- a shorted capacitor of polar (Pca21) Hf0.5Zr0.5O2 (001) between Mo(110) electrodes, 8 cation planes thick, ordered alloy, bcc Mo strained to fit the film, single domain, polarization counted from cubic fluorite, with Ge in place of all the outermost cations at its top interface, polarized away from the top interface: HSE06 band edges on the r2SCAN+rVV10 line-up (remark: this method missed its lab check; an interface reacted; the film became distorted at an interface) electron barrier height for polarization directed away from the interface 3.14 eV, electron barrier Φe at the interface with positive bound polarization charge 1.89 eV, hole barrier Φh at the interface with negative bound polarization charge 2.65 eV, hole SBH at the interface on the head side of the polarization vector 3.90 eV
- (001)-oriented polar orthorhombic ZrO2 (space group Pca2_1) between short-circuited (110)-oriented tungsten electrodes, 8 cation planes thick, bcc W strained to fit the film, abrupt single-domain model, polarization counted from cubic fluorite, with 1/2 N added for each outermost cation at its top interface, polarized away from the top interface: HSE06 band edges on the r2SCAN+rVV10 line-up (remark: this method missed its lab check) electron barrier height for polarization directed away from the interface 1.90 eV, electron barrier Φe at the interface with positive bound polarization charge 2.30 eV, hole barrier Φh at the interface with negative bound polarization charge 3.66 eV, hole SBH at the interface on the head side of the polarization vector 3.25 eV